Simulation summary

According to RPBE on rescaled r2SCAN geometries, I bound to the Al vacancy in scandium trialuminide (Al3Sc) in Pm-3m, cubic (I next to 4 Sc and 8 Al, including the vacancy's formation, I taken from I2 gas, removed Al referred to the pure element) (remark: not checked against measurements) has a solution energy without ZPE correction of 3.11 eV and a zero-point-corrected dissolution energy (zero-point term from r²SCAN) of 3.12 eV.